First-principles data

Task: estimate the rev-vdW-DF2 result for the band of the rock of CH3 bonded to C (mixed with the C-C stretch of CH3 bonded to C; rock of CH3 bonded to N; the 4th highest in wavenumber of 4 such; 2 modes per cell) at the reacting site after the step Si-H* + Hf(NEtMe)4 → Si-Hf(NEtMe)3* + HNEtMe on Si(100)-(2×1), with one H on each dimer atom (1.2 nm² cell) (remark: not checked against measurements; the product may have lower forms).
Answer: infrared intensity per cell for polarization perpendicular to the surface 5.3 km/mol